Calculated properties

When WOF4 (C2/m) is measured, the formation enthalpy is -1394.4 kJ/mol (298.15 K). DFT-r2SCAN predicts that tungsten oxytetrafluoride [P-1, No. 2] has a formation energy of -2.77 eV atom⁻¹.